Calculated properties

Formula  Space group  System  Functional  Remark  Result
monoclinic HfO2  P21/c  Sr on Hf's site next to interstitial H, net spin 1 μB at charge -2 and 0 μB at charge -3  hybrid DFT (HSE06)  one charge is never the lowest (negative U); the pair isn't bound at some charges; one vibration describes it poorly; the host also self-traps holes; such values missed their lab check  emission width at 0 K (hole capture at charge -3) 0.49 eV
4H-silicon carbide  -  nickel at an interstitial site, overall spin moment 2 μB when the defect charge is +2, 1 μB when it is +1, metastable arrangement when it is +1  hybrid DFT (HSE06)  such values missed their lab check  emission width at 0 K (electron capture at charge +2) 0.33 eV
β-silicon nitride  P63/m  hydrogen at an interstitial site, overall spin moment 1 μB when the defect charge is 0, 0 μB when it is -1, metastable arrangement when it is 0  DD-r2SCAN  one charge is never the lowest (negative U); such values missed their lab check  emission width at 0 K (electron capture at charge 0) 0.87 eV; emission width at 0 K (hole capture at charge -1) 0.71 eV
diamond cubic Si  Fd-3m  interstitial N, net spin 1 μB at charge 0 and 0 μB at charge -1, in a metastable form at charge 0  hybrid DFT (HSE06)  such values missed their lab check  emission width at 0 K (electron capture at charge 0) 0.11 eV; emission width at 0 K (hole capture at charge -1) 0.09 eV